At the r²SCAN with semicore states level, an O atom (bonded to 1 Ga and 2 Zn at 1.80 to 1.97 Å) in a-GaZnO (Ga:Zn = 1:2) (quenched structure 6, no defects) (remark: such values missed their lab check; a learned potential made the glass) shows a quadrupole coupling C_Q of ¹⁷O of 4.84 MHz.
At the r²SCAN ΔSCF level, S on P's site next to a vacancy of In in zinc-blende InP in F-43m (charge -2, atom: In with 1 S at 2.55 Å and 3 P at 2.56 Å, 2.5 Å from the defect) (remark: such values missed their lab check, which had only other elements; one k-point can split like atoms by about 0.3 eV) shows a core-level In 3d binding-energy shift (relative to the perfect crystal) of -0.19 eV, an initial-state part of the In 3d shift (relative to the perfect crystal) of -0.25 eV and a final-state (screening) part of the In 3d shift (relative to the perfect crystal) of 0.06 eV.
At the r²SCAN ΔSCF on HSE06 geometries level, a Ga atom (bonded to 1 H at 1.57 Å and 3 O at 1.88 to 1.93 Å; bonded to the added H; 0.2 Å into the β-Ga2O3 from the interface) at interstitial H (charge -1; 1.1 Å into the amorphous Al2O3 from the interface) in a stack of amorphous Al<sub>2</sub>O<sub>3</sub> on (-201) β-Ga<sub>2</sub>O<sub>3</sub> (remark: atoms' shifts narrowly missed their lab check; one small model of the interface; the glass has partly ordered) shows a core-level Ga 2p binding-energy shift (relative to the mean line inside the β-Ga2O3 without the defect) of -0.99 eV.
According to r²SCAN with half a core hole, an O atom (neighbours Ga at 1.86 Å (which has 4 O), Ga at 1.90 Å (4 O), Ga at 2.03 Å (5 O); 2.52 Å from the defect) at an O vacancy (charge +2; the missing O was bonded to 1 In and 2 Ga; nearest metals Ga at 2.6 Å, In at 2.6 Å, Ga at 2.8 Å, Ga at 3.0 Å and Ga at 3.2 Å) in amorphous indium gallium zinc oxide with an atomic ratio of In:Ga:Zn = 1:4:1 (convolved with a 1 eV broadening function, energies calibrated on the observed peak of ZnO) (remark: such values missed their lab check; a learned potential made the glass) has an onset of the O K-edge absorption (where the cross-section reaches 0.25 Mb) of 532.78 eV, a centroid of the O K-edge absorption (over 528 to 548 eV) of 539.01 eV, a peak energy of the O K-edge absorption (1st of 2 peaks) of 536.3 eV and a peak energy of the O K-edge absorption (2nd of 2 peaks) of 539.6 eV.
According to r2SCAN, an In atom (bonded to 6 O; 3.65 Å from the defect) at an O vacancy holding one H (charge +1; as H on metal; the missing O was bonded to 2 In and 2 Ga; nearest metals Ga at 1.8 Å, Ga at 2.6 Å, In at 2.7 Å, Ga at 3.5 Å and Ga at 3.5 Å) in a-InGaO (In:Ga = 2:1) (remark: such values missed their lab check, which had only other elements; a learned potential made the glass; includes a lasting rearrangement of the glass) has a quadrupole coupling C_Q of ¹¹⁵In of -162 MHz and a field-gradient asymmetry η of 0.89.
According to r²SCAN on r²SCAN+rVV10 geometries, reacted ZnEt2 (split into C2H5Zn (on N) and C2H5 (on Si)) on bare β-Si3N4(10-10) (coverage 0.76 per nm²) (remark: other products may be lower) has a shift of the vacuum level by the adsorbate (relative to the adsorbate-free surface) of -0.47 eV.
According to r2SCAN, nitrogen trapped by the iridium vacancy in iridium dioxide in P4<sub>2</sub>/mnm (N with 1 O in its coordination shell, host O pushed out of the lattice sites) has a Bader charge of N of 0.05 e and a Bader volume of N of 7.8 Å³.
At the HSE06 + transition-state theory with a kT/h prefactor level, a •Si≡O_3 centre near the Si(001)/SiO<sub>2</sub> interface (model 4) (3.8 Å into the amorphous SiO2 from interface 1, total charge +1, reaction: Si-H + H on an anion → bare Si + H2) (remark: one path at one site in one model; the bonds that change differ from those named; the reactants have a lower arrangement; this method missed its lab check) shows a log10 of the zero-point-corrected forward rate per second (at 125 °C) of 7.9 and a log10 of the zero-point-corrected forward rate per second (at 400 °C) of 10.2.
At the HSE06 level, N<sub>O</sub> in bixbyite indium(III) oxide in Ia-3 (total magnetization (μB): 0 for q = +1, 1 for q = 0) (remark: one charge is never the lowest (negative U); a lower electronic state was found; one vibration describes it poorly; from an extrapolated curve; such barriers missed their lab check, and real ones can be far lower) shows a Marcus capture barrier (electron capture at charge +1) of 0.26 eV.
According to ωB97X-D3(BJ), the product complex of the gas-phase ligand exchange Mo(CH2CHCH2)Cp(CO)2 + SiH2Cl2 → MoHCp(CO)2 + SiHCl2CH2CHCH2 (multiplicity: singlet) has an entropy at 298 K and 1 bar relative to the separated reactants of -162.2 J/(mol K), a Mo-Si distance (additional bond between the two reactants) of 2.47 Å, a Mo-Si Mayer bond order (additional bond between the two reactants) of 0.72, a Mo-H distance (additional bond between the two reactants) of 1.72 Å, a Mo-H Mayer bond order (additional bond between the two reactants) of 0.55 and a C-H distance (shorter additional bond between the two reactants) of 1.91 Å.
According to HSE06 on r²SCAN geometries, an O atom (bonded to 1 In, 1 Ga and 1 Zn; 2.54 Å from the defect) at an O vacancy holding two H (charge 0; as two H on metals; the missing O was bonded to 2 In, 1 Ga and 1 Zn; nearest metals Zn at 1.7 Å, Ga at 2.0 Å, In at 2.8 Å, In at 2.8 Å and In at 3.2 Å) in amorphous In-Ga-Zn oxide (In:Ga:Zn = 3:2:1) (remark: such values missed their lab check; a learned potential made the glass; includes a lasting rearrangement of the glass) has a quadrupole coupling C_Q of ¹⁷O of 3.65 MHz.
According to RPBE//rev-vdW-DF2, the reaction Ir(CH2CHCH2)3* → Ir(CH2CHCH2)2(CH2CHCH)* + H* on Ir(211) precovered with 2.2 CH2CHCH2 per nm² (1.82 nm² cell) (remark: the reactant is unbound in this method, so this means little) has an activation barrier from the adsorbed reactant of 0.25 eV.
At the r²SCAN+rVV10 level, the band of the bend of CH bonded to two C and O (mixed with the umbrella of CH3 bonded to C; 2 modes per cell) at the reacting site after the step O-SiMe3* + AlMe2(OiPr) → O-AlMe(OiPr)* + SiMe4 (earlier: SiMe3(NMe2) binds at O-H and loses NMe2 as HNMe2) on low-cristobalite SiO<sub>2</sub>(101) (single-silanol coverage: 4.9 nm⁻²) (supercell cross-section 1.6 nm²) (remark: such values missed their lab check in r2SCAN+rVV10; the product may have lower forms) shows a harmonic wavenumber (intensity-weighted mean) of 1372 cm-1.
At the PBEsol on r²SCAN geometries level, Au diffusing by the vacancy mechanism in ruthenium aluminide in Pm-3m (Au substituting for Al together with an Al vacancy as the initial state, whose lowest-energy solute-vacancy complex places Au on an Ru site) (remark: not checked against measurements; a structure wasn't relaxed in its final electronic state; the lowest pair isn't fully relaxed; a lower, disordered structure isn't counted; an upper bound; activation energies built on it missed their lab check) shows a migration barrier (in all three dimensions) of 3.57 eV and a top of the highest hop in which the guest moves (above the lowest guest-vacancy pair) of 1.25 eV.
At the HSE06 on r²SCAN geometries level, an O atom (bonded to 4 In; 3.99 Å from the defect) at an O vacancy holding two H (charge +2; as one H on metal and a hydroxyl; the missing O was bonded to 2 In and 1 Ga; nearest metals Ga at 1.7 Å, In at 2.3 Å, In at 2.9 Å, In at 3.3 Å and Zn at 3.4 Å) in amorphous indium gallium zinc oxide with an atomic ratio of In:Ga:Zn = 3:1:1 (remark: such values missed their lab check; a learned potential made the glass; includes a lasting rearrangement of the glass) shows a quadrupole coupling C_Q of ¹⁷O of 2.95 MHz.
According to ωB97X-V, the product complex for the gas-phase ligand-exchange reaction MoH<sub>2</sub>Cl<sub>3</sub> + AlH<sub>3</sub> → MoH<sub>3</sub>Cl<sub>2</sub> + AlH<sub>2</sub>Cl (spin doublet) has a Al-Cl distance (bond that the reaction forms) of 2.10 Å and a Al-Cl Mayer bond order (bond that the reaction forms) of 1.18.